| Crystal | Space group | Functional | Volume [Å³/atom] |
|---|---|---|---|
| Pt2AlTe6 | P-31m | r2SCAN+D4 | 27 |